LaMgAg (P-6m2, hexagonal) was studied in r2SCAN meta-GGA, where its spectral width of the hyperbolic regime equals 0.00 eV and its average interband ε₂ between 800 and 2500 nm equals 54.
Within r2SCAN meta-GGA, Hf₃IrC (Cmcm, orthorhombic) is found to have a spectral width of the hyperbolic regime of 0.00 eV and an average interband ε₂ between 800 and 2500 nm of 38.
La₂PTe (R-3m, rhombohedral) was studied in r²SCAN+rVV10, where its spectral width of the hyperbolic regime equals 0.19 eV and its average interband ε₂ between 800 and 2500 nm equals 5.6.
Ta₂RhAu (Pmmm, orthorhombic) was studied in r2SCAN meta-GGA, where its spectral width of the hyperbolic regime equals 0.00 eV and its average interband ε₂ between 800 and 2500 nm equals 33.
Within r2SCAN meta-GGA, YPt2GaGe (P4/nmm) is found to have a spectral width of the hyperbolic regime of 0.00 eV and an average interband ε₂ between 800 and 2500 nm of 41.
Within r²SCAN+rVV10, Ba₂Pt₂Al (R-3m, rhombohedral) is found to have a spectral width of the hyperbolic regime of 0.00 eV and an average interband ε₂ between 800 and 2500 nm of 25.
CaBi₅ (Cmmm, orthorhombic) was studied in r²SCAN+rVV10, where its spectral width of the hyperbolic regime equals 0.00 eV and its average interband ε₂ between 800 and 2500 nm equals 72.
Sr₂Pd₃AlSn₄ (P-4m2, tetragonal) was studied in r2SCAN meta-GGA, where its spectral width of the hyperbolic regime equals 0.00 eV and its average interband ε₂ between 800 and 2500 nm equals 33.
BaPd₄Ge₄ (I4/m, tetragonal) was studied in r2SCAN meta-GGA, where its spectral width of the hyperbolic regime equals 0.00 eV and its average interband ε₂ between 800 and 2500 nm equals 35.
Within r2SCAN meta-GGA, Ag₃GaAl (Cmcm, orthorhombic) is found to have a spectral width of the hyperbolic regime of 0.00 eV and an average interband ε₂ between 800 and 2500 nm of 55.
Within r2SCAN meta-GGA, Ca₃MgAg (P2₁/m, monoclinic) is found to have a spectral width of the hyperbolic regime of 0.00 eV and an average interband ε₂ between 800 and 2500 nm of 34.
Within r2SCAN meta-GGA, CoAl₄ (Cmmm, orthorhombic) is found to have a spectral width of the hyperbolic regime of 0.00 eV and an average interband ε₂ between 800 and 2500 nm of 28.
Cu2In2Sn (C2/c) was studied in r2SCAN meta-GGA, where its spectral width of the hyperbolic regime equals 0.00 eV and its average interband ε₂ between 800 and 2500 nm equals 73.
Y₄TiIr₅ (P4/mmm, tetragonal) was studied in r2SCAN meta-GGA, where its spectral width of the hyperbolic regime equals 0.00 eV and its average interband ε₂ between 800 and 2500 nm equals 57.
Y4Cu2AuZn (R-3m) was studied in r2SCAN meta-GGA, where its spectral width of the hyperbolic regime equals 0.00 eV and its average interband ε₂ between 800 and 2500 nm equals 33.
Within r2SCAN meta-GGA, Ta₂VB₆ (P6/mmm, hexagonal) is found to have a spectral width of the hyperbolic regime of 0.00 eV and an average interband ε₂ between 800 and 2500 nm of 47.
BaZnAl (P-6m2) was studied in r2SCAN meta-GGA, where its spectral width of the hyperbolic regime equals 0.03 eV and its average interband ε₂ between 800 and 2500 nm equals 27.
CuZn2Ga8 (P4/mmm) was studied in r2SCAN meta-GGA, where its spectral width of the hyperbolic regime equals 0.00 eV and its average interband ε₂ between 800 and 2500 nm equals 89.
NaPt₃B (P6/mmm, hexagonal) was studied in r2SCAN meta-GGA, where its spectral width of the hyperbolic regime equals 0.00 eV and its average interband ε₂ between 800 and 2500 nm equals 34.
K₈CaTe₆ (I-42m, tetragonal) was studied in r²SCAN+rVV10, where its spectral width of the hyperbolic regime equals 1.53 eV and its average interband ε₂ between 800 and 2500 nm equals 0.27.
Sr2RhCu (R3m) was studied in r²SCAN+rVV10, where its spectral width of the hyperbolic regime equals 0.00 eV and its average interband ε₂ between 800 and 2500 nm equals 27.
Within r2SCAN meta-GGA, Sc₃RhPt₂ (Cmmm, orthorhombic) is found to have a spectral width of the hyperbolic regime of 0.00 eV and an average interband ε₂ between 800 and 2500 nm of 15.
Ti₈C₃ON₄ (R-3m, rhombohedral) was studied in r2SCAN meta-GGA, where its spectral width of the hyperbolic regime equals 0.00 eV and its average interband ε₂ between 800 and 2500 nm equals 28.
Ba₂Zn₄In₃Sn (P-4m2, tetragonal) was studied in r2SCAN meta-GGA, where its spectral width of the hyperbolic regime equals 0.00 eV and its average interband ε₂ between 800 and 2500 nm equals 25.